| Crystal | Space group | System | Functional | Isomer shift against CaSnO3 or SnO2 (Sn) [mm/s] | Quadrupole splitting (Sn) [mm/s] | Field gradient Vzz (Sn) [×10²¹ V/m²] | Field gradient's asymmetry (Sn) |
|---|---|---|---|---|---|---|---|
| EuYbSn intermetallic | P6_3/mmc | 119Sn Mössbauer spectrum | r²SCAN | 1.76 | -0.43 | 5.24 | 0.00 |